HSE06 run on K₂B₂Se₇ in P1̄, #2, neutral point defect V_{B}, 44-atom cell finished: calculated widest gap near the Fermi level = 1.129 eV, calculated gap between filled and empty levels = 1.129 eV, net spin moment of the cell = 1 μB, largest spin moment on one atom = 0.308 μB
LDA run on ordered In₀.₇₅Al₀.₂₅N in Pmm2, #25, neutral point defect Liᵢ, 32-atom cell finished: calculated widest gap near the Fermi level = 0.310 eV, calculated gap between filled and empty levels = 0.000 eV